First-principles data

According to DFT (r2SCAN), cleavage on the (100) plane of V (space group Im-3m) (cut between atomic planes 1.49 Å apart) (remark: r2SCAN probably overstates the clean faces' magnetism) has a maximum local magnetic moment at a rigid opening of 0.45 Å of 0.66 Bohr magnetons, a maximum local magnetic moment at a rigid opening of 0.6 Å of 0.94 Bohr magnetons, a maximum local magnetic moment at a rigid opening of 0.8 Å of 1.05 Bohr magnetons, a maximum local magnetic moment at a rigid opening of 0.84 Å of 1.07 Bohr magnetons, a maximum local magnetic moment at a rigid opening of 1.05 Å of 1.14 Bohr magnetons and a maximum local magnetic moment at a rigid opening of 1.4 Å of 1.20 Bohr magnetons.

At the DFT (r2SCAN) level, an unsupported nanowire of diameter 0.47 nm with its axis along [100], made of Ru$_2$Al$_3$ (space group #139) (4 atoms per unit cell, composition Al$_2$Ru$_2$) (remark: magnetic here, unlike the bulk, perhaps spuriously; functionals differ widely on its moments; another spin state competes) shows a maximum atomic magnetic moment of 0.74 Bohr magnetons, a lowest site magnetic moment (largest moment taken as positive) of -0.02 Bohr magnetons and a signed sum of atomic magnetic moments in the 4-atom cell of 1.44 Bohr magnetons.